Calculated properties

When In2AuCuPd2Zr2 (#115) is calculated with DFT (r2SCAN), the resistivity–mean free path product along the worst axis is 17.9 ×10⁻¹⁶ Ω m².